Calculated properties

Formula; Symmetry; Theory; Remark; Formation energy from the elements [eV/atom]
PtReSe2Te2; #6; LAK; doubtful: it includes the strain energy of another functional's geometry; -0.06
RuMn3Te8; #148; optB88-vdW; doubtful: it includes the strain energy of another functional's geometry; -0.11